An ultrathin sheet of LaFI$_{2}$ (2L, θ = 180°, I atop La) was studied in r2SCAN meta-GGA, where its CBM depth below vacuum equals 3.67 eV.
Within r2SCAN+rVV10, an ultrathin sheet of Ca$_{2}$In$_{2}$S$_{5}$ (2L, θ = 180°, S atop S) is found to have a CBM depth below vacuum of 4.68 eV.
Within rev-vdW-DF2, an ultrathin sheet of ordered GeSe$_{0.5}$Te$_{0.5}$ (remark: doubtful) is found to have a CBM depth below vacuum of 3.62 eV.
An ultrathin sheet of CaTlSCl (bilayer, parallel stacking, Tl over Cl) was studied in DFT-LDA (remark: doubtful), where its CBM depth below vacuum equals 6.19 eV.
Within TASK, an ultrathin sheet of Pb$_{2}$Bi$_{2}$S$_{5}$ is found to have a CBM depth below vacuum of 4.58 eV.
Within rev-vdW-DF2, an ultrathin sheet of ordered GaTe$_{0.5}$Se$_{0.5}$ (bilayer, 180° twist, Se above a hollow site) (remark: doubtful) is found to have a CBM depth below vacuum of 4.20 eV.
An ultrathin sheet of BSe (2L, θ = 180°, Se atop B) was studied in rVV10, where its CBM depth below vacuum equals 3.28 eV.
An ultrathin sheet of ordered InSe$_{0.5}$S$_{0.5}$ (bilayer, parallel stacking, S above a hollow site) was studied in DFT-LDA (remark: doubtful), where its CBM depth below vacuum equals 4.66 eV.